WGeSi (I4mm), neutral germanium-on-tungsten antisite, supercell size: 27 atoms, reference: pure elements
functional: DFT-PBEsol
E_form: 3.9 eV

quartz (SiO2) (P3121), neutral oxygen vacancy, in the silicon-rich limit, using a cell of 27 atoms
functional: DFT-PBEsol
E_form: 1.1 eV

Ga3B2As5 (Cm), neutral boron-on-arsenic antisite (site 4 of 5), supercell size: 30 atoms, reference: pure elements
functional: r2SCAN+D3(BJ)
remark: doubtful: it includes the strain energy of another functional's geometry
E_form: 3.5 eV

TiWCP (P-6m2), neutral carbon vacancy, supercell size: 32 atoms, reference: pure elements
functional: PET-OMAD-S (machine-learned potential)
E_form: 1.2 eV

NaCuSe (P4/nmm), neutral copper vacancy, supercell size: 24 atoms, reference: pure elements
functional: DFT-PBEsol
E_form: -0.1 eV

Ga2Al2N3P (P3m1), neutral gallium-on-aluminum antisite (next to 1 N), supercell size: 32 atoms, reference: pure elements
functional: DFT-PBEsol
E_form: 0.7 eV

PdSeS (P21/c), neutral sulfur vacancy, supercell size: 24 atoms, reference: pure elements
functional: DFT-r2SCAN
remark: doubtful: it includes the strain energy of another functional's geometry
E_form: 2.2 eV

ScPb2TaO6 (Amm2), neutral oxygen self-interstitial, supercell size: 30 atoms, reference: pure elements
functional: DFT-r2SCAN
E_form: 0.9 eV